Simulation summary

Co2B (dicobalt boride) (No. 140), Sb atom occupying a Co lattice site, substitution level 1/16 by HSE → density of electronic states g(E) within roughly 0.4 eV on either side of the Fermi level 0.218 states/eV per atom, spin polarization near E_F 13.15 %, net spin magnetisation per cell 20.71 Bohr magnetons, max. atomic spin moment m_s 1.875 Bohr magnetons
Mn2Co5Ni (No. 65), Cu atom occupying a Mn lattice site, substitution level 1/8 by GGA-PBEsol (remark: doubtful) → density of electronic states g(E) within roughly 0.4 eV on either side of the Fermi level 1.327 states/eV per atom, spin polarization near E_F -46.30 %, net spin magnetisation per cell 0.490 Bohr magnetons, max. atomic spin moment m_s 2.519 Bohr magnetons
Rb2NbVO2I8 (P-1) by DFT-LDA → density of electronic states g(E) within roughly 0.4 eV on either side of the Fermi level 0.346 states/eV per atom, spin polarization near E_F 29.01 %, max. atomic spin moment m_s 0.688 Bohr magnetons
PdCuIn2Sn4 (P2/m) by GGA-PBEsol → density of electronic states g(E) within roughly 0.4 eV on either side of the Fermi level 0.446 states/eV per atom
Ag2Pt3Cu3 (No. 166) by vdW-DF2 → density of electronic states g(E) within roughly 0.4 eV on either side of the Fermi level 0.421 states/eV per atom
Pd7Cu2 (No. 162), Zn atom occupying a Cu lattice site, 16.7% Zn doping by LDA (VWN) → density of electronic states g(E) within roughly 0.4 eV on either side of the Fermi level 1.191 states/eV per atom
Ba2AgAuAs2 (No. 187), neutral Au vacancy, 24 atoms/cell by HSE → density of electronic states g(E) within roughly 0.4 eV on either side of the Fermi level 0.171 states/eV per atom
MgRuCoSi (No. 216) by SOGGA → density of electronic states g(E) within roughly 0.4 eV on either side of the Fermi level 0.677 states/eV per atom
Zr3Ta4C7 (No. 12), Hf atom occupying a Zr lattice site (site 1 of 2), substitution level 1/9 by GGA-PBEsol → density of electronic states g(E) within roughly 0.4 eV on either side of the Fermi level 0.269 states/eV per atom
NbPdCu4 (F-43m), neutral Pd vacancy, 24-atom cell by HSE → density of electronic states g(E) within roughly 0.4 eV on either side of the Fermi level 0.437 states/eV per atom
Hf3Ta4C7 (No. 12) by HSE → density of electronic states g(E) within roughly 0.4 eV on either side of the Fermi level 0.194 states/eV per atom
HfNi6Sn (No. 123) by GGA-PBEsol (remark: doubtful: the average over energy may be far from the value at the Fermi level itself, and can even change the other way) → density of electronic states g(E) within roughly 0.4 eV on either side of the Fermi level 0.569 states/eV per atom